Computed values

At the PET-OMat-S (machine-learned potential) level, trigonal ordered Cd0.5Mg0.5S (P3m1) (remark: without LO-TO splitting) shows a highest zone-center phonon frequency of 316 cm⁻¹.